DFT results

Within DFT (PBE), BaB5C [P4mm] is found to have a density of 4.65 g/cm³, an energy above competing phases of 127 meV/atom, a cohesive energy of 6.11 eV/atom and a states at Fermi level of 0.12 per eV per atom.
Within HSE06 hybrid DFT, Li7N2Cl [R-3m] is found to have a calculated least direct gap of 2.63 eV, a density of 1.59 g/cm³ and an energy above competing phases of 1 meV/atom.
Within r2SCAN linear response, Ag$_{2}$TcI$_{6}$ [#148] (transition: Néel) is found to have a Curie-Weiss temperature by linear response of -134 K.
Within r2SCAN+rVV10, AgAuI$_{2}$ [#12] is found to have a magnetic moment of 0.00 μB per atom.
perovskite ThTaN$_{3}$ was studied in HSE06 hybrid DFT, where its calculated least direct gap equals 0.88 eV.
Within r2SCAN meta-GGA, Li$_{3}$Pt [#221] is found to have a magnetic moment of 0.00 μB per atom.
Within DFT (PBE), Ta3Co [Fm-3m] is found to have a volume of 16.2 Å³ per atom.
Within HSE06 hybrid DFT, Mg$_{2}$RhH$_{5}$ [#107] is found to have a calculated band gap of 0.82 eV.
CsPS3 [Cc] was studied in r2SCAN+rVV10, where its density equals 3.06 g/cm³ and its cohesive energy equals 3.52 eV/atom.
LaBiMn$_{2}$O$_{6}$ [#155] (u: 10.0, double counting: following, kelvin: 600) was studied in PBEsol+DMFT at 600 K with U = 10 eV, paramagnetic, where its paramagnet's gap by DMFT equals 0.0 eV, its paramagnet's largest lasting local moment along one axis by DMFT equals 3.9 μB and its largest instantaneous local moment along one axis by DMFT equals 4.04 μB.
Cs$_{2}$CdSe$_{2}$ [#72] was studied in HSE06 hybrid DFT, where its calculated least direct gap equals 3.01 eV.
Within r2SCAN+rVV10, VSBr [#164] is found to have a volume of 22.0 Å³ per atom.